DFT results

| compound | symmetry | system | method | remark | result |
|---|---|---|---|---|---|
| w-AlN | - | Tc_Al defect, charge -1, spin 5/2, about C3v symmetry, nucleus: Al with 4 N at 1.85 to 1.90 Å, 3.07 Å from the atom with the most spin, mean of 3 alike | r2SCAN on HSE06 geometries | the isotropic part lacks core polarization | isotropic component of the aluminum-27 hyperfine interaction 2.65 MHz; ²⁷Al anisotropic hyperfine constant b (A∥ = a + 2b) 0.43 MHz |
| clean Ta(110) surface | - | O atom (bonded to H and C, and to Ta of the surface) of intact adsorbed acetylacetone (enol), surface concentration Γ = 0.81 nm⁻² | r2SCAN+rVV10 | - | length of the O–H bond 0.97 Å; length of the O–C bond 1.47 Å; O–Ta bond length to the surface 2.18 Å; height above the topmost non-hydrogen atom of the adsorbate-free surface 2.3 Å |
| rutile GeO2 | P42/mnm | V_O defect, total magnetic moment 1 μB for q = +1 and 0 μB for q = 0 | HISS | one charge is never the lowest (negative U); such barriers missed their lab check, and real ones can be far lower | E_b,n (classical, CC diagram, q = +1 before capture) 0.03 eV; electron capture barrier from Marcus theory (initial charge state +1) 0.01 eV; classical h⁺ capture barrier (CCD curve crossing, q_initial = 0) 0.50 eV; hole capture barrier from Marcus theory (initial charge state 0) 0.55 eV |
| SiOₓ (amorphous, x = 1.5, cell formula Si44O66) | - | one N2 molecule | transition-state theory on PBE0-D3(BJ) on r2SCAN+rVV10 geometries | not checked against measurements; the glass is a bond-switching model; uncertain by an order of magnitude or more; a real film may be far more permeable; in some cells the top is approximate, as no saddle converged | log10 P (P in mol m⁻¹ s⁻¹ Pa⁻¹, dilute gas, 25 °C, median of 5 cells) -34.0; log10 P (P in mol m⁻¹ s⁻¹ Pa⁻¹, dilute gas, 200 °C, median of 5 cells) -27.2; log10 P (P in mol m⁻¹ s⁻¹ Pa⁻¹, dilute gas, 400 °C, median of 5 cells) -23.6; log10 P (P in mol m⁻¹ s⁻¹ Pa⁻¹, dilute gas, 900 °C, median of 5 cells) -19.9 |
| HfO2 | Pca21 | C on O's site next to a vacancy of O, charge +1, spin 1/2, on the O site with 4 Hf at a mean 2.18 Å and the O site with 4 Hf at a mean 2.18 Å, about C1 symmetry, nucleus: O with 3 Hf at 2.02 to 2.21 Å, 2.51 Å from the atom with the most spin | PBEsol on HSE06 geometries | this charge is never the stable one; the electron may be partly the host's own | isotropic part of the ¹⁷O hyperfine tensor -35.8 MHz; ¹⁷O dipolar hyperfine coupling T (A∥ = a_iso + 2T) -13.5 MHz; oxygen-17 quadrupole coupling constant (QCC) 1.76 MHz; Voronoi atomic spin population ρ 0.090 electrons |
| Cu-for-Al substitution at the coincidence-type interphase boundary between (111)-oriented Al3Sc and (0001)-oriented Ti | - | area per solute 0.87 nm², surface cell ratio 1:4, relative rotation 0°, residual Ti strain -1.6% / -1.6% | DFT (r2SCAN) | not checked against measurements; an idealized interface, with no sites tried inside the Ti | lowest segregation energy, referenced to a substitutional site in bulk Al3Sc (negative values favour segregation) 0.25 eV |
| aqueous cleavage of the Si-Si bond of SiH-Si at a corner of a ten-atom cage cut from silicon and capped with H, as on a (111) face (a cluster model of silicon) by acid hydrolysis with H3O⁺ | - | 3 explicit H2O added, c(etchant) = 1 mol/L, alternative path other than the lowest found, dissociative | ωB97M-V/C-PCM//B3LYP-D4 | this method missed its lab check; rough, as a constrained structure stands in for a saddle; probably too high, as the hydronium must stay beside the bond | maximum Gibbs energy rise from the reactants or any minimum to a later transition state at 25 °C 212.5 kJ/mol |
| wurtzite GaN | - | Li_Ga–Sc_Ga, charge -1, spin 1/2, about C1 symmetry, nucleus: Ga with 4 N at 1.93 to 1.95 Å, 1.94 Å from the atom with the most spin, the higher in isotropic coupling's size of 2 such | r2SCAN on HSE06 geometries | the isotropic part lacks core polarization; in a test radical the isotropic part was over 25% off the all-electron value | ⁶⁹Ga isotropic hyperfine coupling -99.6 MHz; axial hyperfine coupling constant b of ⁶⁹Ga (with A∥ = a + 2b) -0.62 MHz |
| α-Al2O3 | R-3c | Ca on Al's site next to Zr on Al's site, charge +2, spin 1, about C1 symmetry, nucleus: Ca with 6 O at 2.06 to 2.37 Å, part of the defect, 4.08 Å from the atom with the most spin | DD-PBE0 on HSE06 geometries | the isotropic part lacks core polarization | isotropic ⁴³Ca hyperfine coupling a -13.3 MHz; anisotropic ⁴³Ca hyperfine constant b (A∥ = a + 2b) -1.76 MHz |
| In substituting for As near the interface between HfO2 and In-terminated InAs(001) | - | site 8.2 Å inside InAs from interface 1, where the upper (001) face of InAs, terminated by cations, meets HfO2, with 4 In nearest neighbours | HISS | one site in one model; one charge is only metastable; includes a wider rearrangement of the stack; not converged with the cell's size; the same calculation in HSE06 missed its lab check | E_t − E_v (+3/+2), InAs -0.19 eV |
| (101)-oriented alpha-cristobalite SiO2 with 4.9 Q3 Si-OH surface sites per nm² | - | band of the bend of OH bonded to Hf and Si (one mode per cell) at the reacting site after the step Hf-O-H* + ZrCl4 → Hf-O-ZrCl3* + HCl (earlier: HfCl4 binds at O-H and loses Cl as HCl, then H2O replaces the grafted group's Cl with OH, releasing HCl (three times)), cell covering 1.6 square nanometres | DFT (PBEsol) | not checked against measurements; the product may have lower forms | infrared intensity per cell for polarization perpendicular to the surface 240 km/mol |
| solid Zr(C6H6NO)2(OtBu)2 (C6H6NO has SMILES [O-]Cc1ccccn1) | - | molecular crystal, P21/c symmetry, primitive-cell Z = 8, hypothetical structure with the Ti analogue as template | r2SCAN+rVV10//rev-vdW-DF2 | the same calculation in rev-vdW-DF2 missed its lab check on differences between like compounds | sublimation energy excluding zero-point and thermal contributions 162.0 kJ/mol; heat of sublimation at 298 K (approximated as static energy − 2RT) 157.1 kJ/mol |